{"compound": "one F atom replacing one O atom in amorphous In-Zn oxide (In:Zn atomic ratio 2:1)", "system": "mean over sites, E_F = E_CBM, vs. ½F2 and ½O2", "method": "HISS", "remark": "a learned potential made the glass; not checked against measurements; only 8 of 16 sites gave a value; the sites that gave a value needn't be typical; some sites trap no further electrons; some of its traps are shallow in r2SCAN, and may ionise in a larger cell", "formation energy (charge -1) [eV]": 0.48}
{"compound": "amorphous phase of In-Ga-Zn-O with 3:2:1 cation stoichiometry", "system": "O atom (neighbours Ga at 1.84 Å (which has 3 O), Zn at 1.93 Å (4 O), In at 2.15 Å (5 O); 3.18 Å from the defect) at an O vacancy (charge +1; the missing O was bonded to 2 In, 1 Ga and 1 Zn; nearest metals Ga at 2.0 Å, Zn at 2.5 Å, In at 2.7 Å, In at 3.1 Å and In at 3.6 Å)", "method": "DFT (r2SCAN)", "remark": "not checked against measurements; a learned potential made the glass; it may ionize in a larger cell; this form is never the stable one in HSE06", "isotropic ¹⁷O hyperfine coupling [MHz]": -72.2, "principal ¹⁷O hyperfine value (smallest in size) [MHz]": -63.5, "principal ¹⁷O hyperfine value (middle in size) [MHz]": -63.9, "principal ¹⁷O hyperfine value (largest in size) [MHz]": -89.3}
{"compound": "amorphous Si3N4 film surface with NH2 and NH site densities of 4.3 and 4.3 nm⁻², respectively", "system": "reaction [CH3O3S]* + HfCl4 → Cl* + [CH3O3S]HfCl3 at a full inhibitor layer of methanesulfonic acid (bound by MeSO3H + NH2* → CH3SO3* + NH3; 3.4 per nm²), slab cell with a surface area of 1.16 nm²", "method": "rev-vdW-DF2//r2SCAN+rVV10", "remark": "not checked against measurements; from a constrained structure, not a true saddle; its edge-sharing tetrahedra may be unusually reactive; one patch of a glass that a learned potential made; the slab has a lower form", "transition-state energy (relative to the separated reactants) [eV]": 0.79, "activation barrier (from the adsorbed state) [eV]": 1.89}
{"compound": "SiON wet-etch step in which OH⁻ cleaves the Si-O bond of the model cluster Si(NH2)(OH)2-OSiH3 in water", "system": "3 additional explicit water molecules, 1 M etchant, associative mechanism", "method": "B3LYP-D4/C-PCM", "remark": "this method missed its lab check", "Gibbs energy rise at 25 °C (between the two points that set ωB97M-V's barrier) [kJ/mol]": 55.7}